DFT-r2SCAN predicts that In9SnBi2 [P4/mmm] (-1% biaxial strain in the (001) plane) has a lattice constant a of 4.542 Å, a cell parameter along the c axis of 16.49 Å, a calculated density of 7.664 g cm⁻³, an average nearest-neighbor distance ⟨d$_{NN}$⟩ of 3.236 Å, a shortest bond length from Sn to its first coordination sphere of 3.212 Å and a first-shell Sn bond distance (max.) of 3.434 Å.
DFT-PBEsol gives Os$_2$Rh$_5$Cu [No. 139] (at the lattice parameters of Fe$_2$Rh$_5$Cu) a density of states within about 0.4 eV of the Fermi energy of 1.221 states/eV per atom.